Computed values

Compound; System; Theory; Result
transition state of the gas-phase protolysis Pt(acac)2 + (CH3)3CNH2 → Pt((CH3)3CNH)(acac) + Hacac; "singlet path; Hacac: acetylacetone (enol), acac: acetylacetonate"; ωB97X-D3(BJ); "incipient H–O bond distance 0.99 Å; MBO(H···O) for the bond being formed 0.81"
the gas-phase reaction Hf(MeCp)2(CH3)2 + SiF(OH)(OSiH3)2 → Hf(OSiF(OSiH3)2)(MeCp)(CH3)2 + MeCpH; "second reactant: a molecular model of a silanol beside a fluoride; surface modeled: silica; MeCpH: 1-methylcyclopentadiene"; ωB97X-D3(BJ); "second reactant's reacting H–O bond length 0.96 Å; Mayer bond order in reactant 2 of the H–O bond involved in the reaction 0.93"
transition state of the gas-phase protolysis MoO2(acac)2 + HI → MoO2(acac)I + Hacac; "singlet path; Hacac: acetylacetone (enol), acac: acetylacetonate"; ωB97X-D3(BJ); "incipient H–O bond distance 1.05 Å; MBO(H···O) for the bond being formed 0.67"
gas-phase reaction Mo((CH3)3CN)2(N(CH3)2)2 + SiH3OH → Mo((CH3)3CNH)((CH3)3CN)(N(CH3)2)2(OSiH3); "second reactant: a molecular model of a lone silanol, in its smallest model; surface modeled: silica"; ωB97X-D3(BJ); "H–O distance in the product (broken bond) 2.24 Å; BO_Mayer(H–O) of the broken bond in the product 0.00; new Mo–O bond length in the product 2.05 Å; Mo–O Mayer bond order in the product (new bond) 0.65; new H–N bond length in the product 1.01 Å; H–N Mayer bond order in the product (new bond) 0.92"
transition state of the gas-phase protolysis Ir(acac)(CO)2 + CH3SH → Ir(CH3S)(CO)2 + Hacac; "singlet path; Hacac: acetylacetone (enol), acac: acetylacetonate"; ωB97X-D3(BJ); "incipient H–O bond distance 1.30 Å; MBO(H···O) for the bond being formed 0.34"
gas-phase protolysis Co(acac)2 + HN(CH3)2 → Co(N(CH3)2)(acac) + Hacac; Hacac: acetylacetone (enol), acac: acetylacetonate; ωB97X-D3(BJ); "H-O bond length in the second product (bond formed by the reaction) 1.01 Å; Mayer bond index for the H-O bond formed in the second product 0.86"
gas-phase protolysis Ru(acac)2(CO)2 + N2H4 → Ru(NH2NH)(acac)(CO)2 + Hacac; Hacac: acetylacetone (enol), acac: acetylacetonate; ωB97X-D3(BJ); "H-O bond length in the second product (bond formed by the reaction) 1.01 Å; Mayer bond index for the H-O bond formed in the second product 0.86"